Within optB88-vdW//r2SCAN+rVV10, the reaction MoOCl4 → MoOCl3* + Cl* (opening one of the surface's Si-O bonds) on a-SiO2 with a Si-CH3 coverage of 4.1 nm⁻² (1.45 nm² supercell) (remark: not checked against measurements; may include the release of crowding strain; one patch of a glass that a learned potential made; the slab may have a lower form) is found to have an energy of the adsorbed products relative to the separated reactants of 0.28 eV.

The reaction HfI4 → HfI3* + I* at a full inhibitor layer of (dimethylamino)trimethylsilane (bound by SiMe3(NMe2) → SiC5H14N* + ½ H2; 2.0 per nm²) on W (110), bare (1.48 nm² supercell) was studied in optB88-vdW//r2SCAN+rVV10 (remark: not checked against measurements; the inhibitors move aside, over an unknown barrier), where its energy of the adsorbed products relative to the separated reactants equals -1.44 eV.

Within LC-ωPBE-D3(BJ)/SMD//B3LYP-D4, the transformation of NH3 plus GeH2(GeH3)2 into GeH4 plus GeH2(NH2)(GeH3) under aqueous conditions (1 M undissociated species in pure water, implicit solvent only) (remark: checked against only a few measurements) is found to have a ΔG at 25 °C of 39.4 kJ/mol.

Within rev-vdW-DF2, AlCl3 adsorbed on bare Ru(0001) (coverage 0.99 per nm², intact) (remark: at best metastable, as a reacted form is lower in r2SCAN+rVV10) is found to have a shortest bond from adsorbate Al to surface Ru of 2.49 Å.

Within PBEsol (partly with r2SCAN force constants) + Boltzmann transport (3- and 4-phonon and isotope scattering), zinc monoxide (at 300 K within the relaxation time approximation) is found to have a frequency at which the cumulative κL reaches 10% of its total of 0.85 THz, a frequency at which the cumulative κL reaches 50% of its total of 2.1 THz and a frequency at which the cumulative κL reaches 90% of its total of 4.7 THz.

Within r²SCAN, an In atom (bonded to 6 O at 2.05 to 2.57 Å) in amorphous In-Zn oxide (In:Zn = 1:3) (defect-free, quenched sample 3) (remark: such values missed their lab check, which had only other elements; a learned potential made the glass) is found to have a ¹¹⁵In quadrupole coupling C_Q (eQV_zz/h) of -296 MHz and a η (EFG) of 0.65.

Within rev-vdW-DF2//r2SCAN+rVV10, the reaction O-H* + O-ZnEt* → (O)2Zn* + C2H6 (later ligand exchange; following O-H* + ZnEt2 → O-ZnEt* + C2H6; the grafted Zn is bonded to one O and two OH of the surface) on (0001)-oriented α-Al2O3 with a hydroxylated surface, 15.3 bridge-bonded OH per nm² (1.37 nm² surface cell) (remark: not checked against measurements) is found to have a reaction energy with products at infinite separation of 0.47 eV, a ΔE(ads. products), pre-desorption reaction energy of 0.26 eV and a ΔE_des of the gaseous product of 0.21 eV.

the gas-phase ion-pair formation e⁻ + Hf(MeCp)Me → HfMe⁺ + MeCp⁻ + e⁻ was studied in ωB97M-V//ωB97X-D3(BJ) (remark: not checked against measurements; spin-contaminated), where its thermodynamic threshold (T = 0 K) equals 9.07 eV.

Tantalum diffusion by exchange with a vacancy in rhenium (space group P6_3/mmc) (on the Re sublattice, in a pair with one Re vacancy) was studied in optB86b-vdW on r2SCAN geometries (remark: not checked against measurements), where its migration barrier within the (001) plane equals 1.72 eV, its upper bound on the barrier to 3D long-range migration, Em equals 1.82 eV, its highest transition-state energy among the impurity hops, referenced to the ground-state impurity–vacancy complex equals 0.57 eV and its vacancy–solute binding energy, positive for attraction equals 0.26 eV.

Within HSE06 on r2SCAN+rVV10 geometries, Ca-doped monoclinic Hf0.5Zr0.5O2 (P21/c) with Ca on 3.12% of cation sites and charge-compensating vacancies on 1.56% of O sites (polar-phase (001) in-plane lattice, ε∥ = 0%, this phase in its lowest-energy epitaxial orientation, single quasirandom Zr16Hf15CaO63 supercell) (remark: not checked against measurements) is found to have an energy referenced to the polar Pca21 film of -48.9 meV per formula unit.

Within ωB97M-V/C-PCM//B3LYP-D4, the aqueous oxidation of the Si-H bond of Si(OSiH3)2(SiH3)-H (a cluster model of silicon's native oxide) by HO2⁻ (3 additional explicit water molecules, 1 M etchant, stepwise oxidation) (remark: this method missed its lab check; the change with temperature is unreliable) is found to have a log10 of the pseudo-first-order Eyring rate constant per bond in s⁻¹ at 80 °C and 1 mol/L etchant of 3.8.

Within optB86b-vdW on r2SCAN geometries, lithium diffusion by exchange with a vacancy in hafnium(III) nitride (space group Fm-3m) (at a Hf lattice site with a paired Hf vacancy, rich limits bounded by the pure elements or by spontaneously forming vacancies, no competing compounds included) (remark: the same calculation in r2SCAN missed its lab check; diffusion in real samples may be far faster) is found to have an activation energy for diffusion including vacancy formation in the hafnium-rich limit of 5.33 eV and an activation energy for diffusion including vacancy formation in the nitrogen-rich limit of 3.67 eV.

a free-standing (100) film of 2 cation layers cut from body-centred tetragonal (P42/mnm) GaN (Miller indices referred to a 5.5 × 5.5 × 3.2 Å cell, clean surface) was studied in r2SCAN+rVV10 (remark: not checked against measurements), where its effective coordination number (ECoN) of cation layer 1, counted from the surface (average of the two surfaces) equals 3.2.

the ZnCl + F⁺ dissociation channel of isolated ZnFCl⁺ was studied in ωB97M-V//ωB97X-D3(BJ) (remark: not checked against measurements), where its ΔE of dissociation at 0 K equals 10.58 eV.

Within rev-vdW-DF2, the band of the Si-H stretch of SiH bonded to C and two Si (one mode per cell) at the reacting site after the step SiH4(g) → SiH3* + H* (at the two atoms of one dimer (bare Si and bare C)) on clean Si(001)-2×1 (2.4 nm² cell) (remark: the product may have lower forms) is found to have an average length of the bonds undergoing the stretching vibration of 1.507 Å.

Within HSE06 on r2SCAN geometries, an O atom (bonded to 2 In and 2 Zn; 3.03 Å from the defect) at an O vacancy holding one H (charge +1; as H on metal; the missing O was bonded to 3 In and 1 Zn; nearest metals Zn at 1.8 Å, In at 2.2 Å, In at 2.3 Å, In at 2.5 Å and In at 3.6 Å) in amorphous In-Ga-Zn oxide (In:Ga:Zn = 5:1:3) (remark: such values missed their lab check; a learned potential made the glass; the sign means little, as η is near 1) is found to have a ¹⁷O quadrupole coupling C_Q (eQV_zz/h) of -2.35 MHz.

Within GGA-PBEsol, KNbO3 perovskite (Cm phase under -1% (001) epitaxial strain) (remark: not checked against measurements; functionals give different space groups) is found to have a ΔE_strain relative to the unstrained structure of 4.9 meV per formula unit and a mean in-plane stress (positive for tension) of -1.4 GPa.

Within rev-vdW-DF2, H absorbed interstitially just beneath the RhAl(110) surface with Al/Rh termination (least strongly bound atom of the H adlayer (10.6 nm⁻², 8 per cell), lowest-energy site at a depth of 2.15 to 4.3 Å, other adatoms remaining on the surface) is found to have a height of H relative to the top atomic plane of the clean surface of -3.00 Å, a minimum H–Rh interatomic distance of 1.65 Å, a minimum H–Al interatomic distance of 1.99 Å, a shortest distance from this hydrogen atom to another hydrogen atom of the layer of 4.24 Å and a net charge on hydrogen (Bader partitioning) of -0.39 e.

moly disilicide(103) surface (space group I4/mmm) (axes: 3.2 × 3.2 × 7.9 Å) was studied in optB88-vdW//rev-vdW-DF2 (remark: not checked against measurements), where its electron work function equals 4.77 eV. When MoSi2 (I4/mmm) is measured, the work function is 4.73 eV.

the gas-phase reaction Si(nBu)(NMe2)3 → SiH(NMe2)3 + C4H8 (C4H8: 1-butene) was studied in transition-state theory on ωB97M(2)//PBE0-D3(BJ) (remark: not checked against measurements), where its lg(k∞/s⁻¹) at T = 200 °C equals -25.5, its lg(k∞/s⁻¹) at T = 300 °C equals -18.8 and its lg(k∞/s⁻¹) at T = 400 °C equals -14.1.

CH2CHCH2O adsorbed on Rh(111) precovered with 5.7 CO per nm² (1.57 nm² cell) was studied in optB88-vdW//rev-vdW-DF2 (remark: the same calculation in rev-vdW-DF2 missed its lab check on clean surfaces; the clean surface's cell may differ in width), where its E_ads − E_ads(clean surface), positive if weaker equals -0.30 eV.

Si–O scission (cluster: Si(CH3)2(OH)-OSi(OH)3, model for: low-k SiCOH, etchant: aq. F⁻) (with 3 extra water molecules treated explicitly, 1 mol L⁻¹ etchant, direct pathway involving no adduct) was studied in ωB97M-V/SMD//B3LYP-D4 (remark: this method missed its lab check), where its ΔEel(separated reactants → reactant complex) equals -76.3 kJ/mol, its electronic energy of the transition state relative to the separated reactants (Si-F forms and Si-O breaks) equals 16.1 kJ/mol and its electronic energy change from the isolated reactants to the product complex equals -40.9 kJ/mol.

the F + I system (two neutral atoms in free space) (lowest electronic state found, relative to the separated-atom limit) was studied in scalar-relativistic CCSD(T) (remark: not checked against measurements), where its pair potential V(r) at r = 0.5 Å equals 937.7 eV, its pair potential V(r) at r = 0.6 Å equals 534.2 eV, its pair potential V(r) at r = 0.7 Å equals 325.5 eV, its pair potential V(r) at r = 0.8 Å equals 204.6 eV, its pair potential V(r) at r = 0.9 Å equals 126.2 eV and its pair potential V(r) at r = 1 Å equals 75.26 eV.

Cl_O in amorphous Ga-Zn oxide (Ga:Zn = 1:1) (in place of an O atom that was bonded to two Ga (1.92, 1.96 Å) and two Zn (2.00, 2.21 Å)) was studied in HSE06 (relaxed in HSE06) (remark: a learned potential made the glass; not checked against measurements; one site in one model; the ion has left its site, so it's more like an interstitial near a neutral vacancy; includes a lasting rearrangement of the glass), where its Ec − ε(+/−) equals -0.19 eV.

Within HSE06 on r2SCAN geometries, an O atom (bonded to 1 In, 1 Ga and 1 Zn; 3.00 Å from the defect) at an O vacancy holding one H (charge +1; as H on metal; the missing O was bonded to 1 Ga and 2 Zn; nearest metals Zn at 1.7 Å, Zn at 1.8 Å, Ga at 2.6 Å, Zn at 3.1 Å and Ga at 3.2 Å) in a-InGaZnO (In:Ga:Zn = 1:1:2) (remark: such values missed their lab check; a learned potential made the glass) is found to have a ¹⁷O quadrupole coupling C_Q (eQV_zz/h) of 5.02 MHz.

the gas-phase reaction B(GeH3)Cl2 → BCl2 + GeH3 was studied in ωB97M(2)//PBE0-D3(BJ) (remark: not checked against measurements), where its DH_298 (bond dissociation enthalpy) equals 341.5 kJ/mol.

A Ga atom (bonded to 6 O; to 5 O without the defect; 3.98 Å from the defect) at an O vacancy (charge +2; the missing O was bonded to 3 Ga; nearest metals Ga at 2.1 Å, Ga at 2.4 Å, Ga at 3.0 Å, Ga at 3.2 Å and Ga at 3.5 Å) in amorphous Ga2O3 was studied in r²SCAN (remark: such values missed their lab check; a learned potential made the glass; the structure isn't a minimum in HSE06; includes a lasting rearrangement of the glass), where its ⁷¹Ga quadrupolar coupling constant C_Q equals 17.8 MHz and its η (EFG) equals 0.27.

the gas-phase reaction SiH3Cl → SiHCl + H2 was studied in PBE0-D3(BJ), where its transition-state imaginary wavenumber (magnitude) equals 1207 cm⁻¹, its shortest Si-H distance in the transition state (breaking bond) equals 1.511 Å, its longest Si-H distance in the transition state (breaking bond) equals 1.658 Å and its forming H-H bond length in the transition state equals 1.214 Å.

Within DLPNO-CCSD(T)/CBS//B3LYP-D4 plus ωB97M-V/SMD solvation, the transformation of CH3C(O)OOH plus SiH(GeH3)(SiH3)2 into CH3COOH plus SiH(SiH3)2(OGeH3) under aqueous conditions (1 M undissociated species in pure water, implicit solvent only) (remark: checked against only a few measurements) is found to have a ΔG at 25 °C of -409.6 kJ/mol.

gaseous SiCl3(O2CH) (name: trichloro(formato)silane) was studied in ωB97M-V without VV10//ωB97X-D3(BJ) (remark: not checked against measurements), where its isotropic static electronic polarizability equals 11.9 Å³.

An O vacancy holding two H (charge +1; as H2; the missing O was bonded to 4 Ga; nearest metals Ga at 1.9 Å, Ga at 2.2 Å, Ga at 2.3 Å, Ga at 2.3 Å and Ga at 3.3 Å) in amorphous oxide of In and Ga in the atomic ratio 1:2 was studied in HSE (remark: not checked against measurements; a learned potential made the glass), where its energy above the average of the two neighbouring charge states (positive values indicate a form that is never stable) equals 2.24 eV.

Within LDA, anatase TiO2 ((101) film at -0.5% biaxial strain, space group C2/m) (remark: not checked against measurements) is found to have a ΔE_strain relative to the unstrained structure of 1.5 meV per formula unit and a mean in-plane stress (positive for tension) of -1.5 GPa.